Computed values

Au₂CuAsO₄ (P1, #1) by the study of doping limits (r²SCAN, against HSE06's band edges) => EC − EF at the n-type doping limit 0.96 eV
Cu2In2SeS3 (C2) by the study of doping limits (r²SCAN, against HSE06's band edges) => EC − EF at the n-type doping limit -0.25 eV, Fermi-level limit for hole doping, measured upward from the top of the valence band -0.16 eV, larger of the n-type and p-type doping limits -0.16 eV
orthorhombic CaGe₂O₅ by the study of doping limits (r²SCAN, against HSE06's band edges) => EC − EF at the n-type doping limit -0.24 eV, Fermi-level limit for hole doping, measured upward from the top of the valence band 1.63 eV
In₃AgSb₂Te₂ (P4̄m2, #115) by the study of doping limits (r²SCAN+rVV10, against HSE06's band edges) => EC − EF at the n-type doping limit -0.27 eV, Fermi-level limit for hole doping, measured upward from the top of the valence band 0.18 eV
BaZnBO₃F (P6̄, #174) by the study of doping limits (r²SCAN, against HSE06's band edges) => EC − EF at the n-type doping limit 1.45 eV, Fermi-level limit for hole doping, measured upward from the top of the valence band 1.86 eV
HgCu₂SiTe₃S (Cm, #8) by the study of doping limits (r²SCAN+rVV10, against HSE06's band edges) => EC − EF at the n-type doping limit 0.37 eV, Fermi-level limit for hole doping, measured upward from the top of the valence band -0.24 eV, lower of the n-type and p-type doping limits -0.24 eV
HgCuAgSiSe₄ (I4̄, #82) by the study of doping limits (r²SCAN, against HSE06's band edges) => EC − EF at the n-type doping limit 0.08 eV, Fermi-level limit for hole doping, measured upward from the top of the valence band 0.47 eV
AgBi3S5 (C2/m) by the study of doping limits (r²SCAN+rVV10, against HSE06's band edges) => EC − EF at the n-type doping limit 0.42 eV, Fermi-level limit for hole doping, measured upward from the top of the valence band 0.36 eV, larger of the n-type and p-type doping limits 0.42 eV
AuTb₃O₆ (P1̄, #2) by the study of doping limits (r²SCAN, against HSE06's band edges) => EC − EF at the n-type doping limit 0.96 eV, Fermi-level limit for hole doping, measured upward from the top of the valence band 0.77 eV
CuAg₂PS₄ (I4̄, #82) by the study of doping limits (r²SCAN, against HSE06's band edges) => EC − EF at the n-type doping limit 1.235 eV, Fermi-level limit for hole doping, measured upward from the top of the valence band -0.41 eV
Ruddlesden–Popper Al₂Nd₂SrO₇ by the study of doping limits (r²SCAN, against HSE06's band edges) => EC − EF at the n-type doping limit 0.24 eV, Fermi-level limit for hole doping, measured upward from the top of the valence band 1.25 eV
Sc2SnO5 (C2/c) by the study of doping limits (r²SCAN, against HSE06's band edges) => EC − EF at the n-type doping limit 1.57 eV, Fermi-level limit for hole doping, measured upward from the top of the valence band 2.17 eV
kesterite SnMgCu₂Se₄ by the study of doping limits (r²SCAN+rVV10, against HSE06's band edges) => EC − EF at the n-type doping limit 0.37 eV, Fermi-level limit for hole doping, measured upward from the top of the valence band 0.16 eV
Ga₂BaGeS₆ (P1, #1) by the study of doping limits (r²SCAN, against HSE06's band edges) => EC − EF at the n-type doping limit 1.546 eV, Fermi-level limit for hole doping, measured upward from the top of the valence band 1.26 eV
Bi₄GeTe₇ (P3̄m1, #164) by the study of doping limits (r²SCAN+rVV10, against HSE06's band edges) => EC − EF at the n-type doping limit 0.527 eV, Fermi-level limit for hole doping, measured upward from the top of the valence band 0.38 eV
T2-Al₂MgC₂ by the study of doping limits (r²SCAN, against HSE06's band edges) => EC − EF at the n-type doping limit 0.24 eV, Fermi-level limit for hole doping, measured upward from the top of the valence band -0.02 eV, lower of the n-type and p-type doping limits -0.02 eV